Simulation summary

Within LAK on r²SCAN geometries, an O atom (bonded to 1 Ga and 3 Zn; 2.89 Å from the defect) at an O vacancy holding two H (charge +2; as one H on metal and a hydroxyl; the missing O was bonded to 3 In and 1 Ga; nearest metals In at 2.1 Å, In at 2.2 Å, Ga at 2.3 Å, In at 2.4 Å and Ga at 3.4 Å) in InGaZnO4 with an amorphous structure (remark: such values missed their lab check; a learned potential made the glass; the sign means little, as η is near 1) is found to have a ¹⁷O QCC (C_Q) of 3.92 MHz.